Computed values

| Formula | Space group | Method | Remark | Volume [Å³ per atom] |
|---|---|---|---|---|
| Cr₂CN | No. 164 | PBEsol | doubtful | 9.4 |
| ordered Sr₀.₅Ca₀.₅ZrNb₂O₈ | No. 5 | PBE | - | 12.3 |
| B₂PN | No. 8 | GFN1-xTB (tight binding) | - | 8.7 |
| WTa | No. 65 | PBE | - | 16.9 |